| Crystal | Case | Method | Remark | Oxygen-17 quadrupolar coupling C_Q [MHz] | Asymmetry parameter of the nuclear quadrupole interaction |
|---|---|---|---|---|---|
| a-InGaZnO$_{4}$ model prepared by cooling at 270 K/ps | O atom (bonded to 1 In, 1 Ga and 2 Zn; 2.73 Å from the defect) at interstitial H (charge -1; as a hydroxyl; nearest metals Zn at 2.3 Å, In at 2.5 Å, In at 2.6 Å, In at 2.7 Å and In at 2.9 Å) | DFT (r2SCAN) | such values missed their lab check; a learned potential made the glass; metals trap two of the electrons, and in HSE06 such forms are almost never as stable as charge +1 | -4.29 | 0.80 |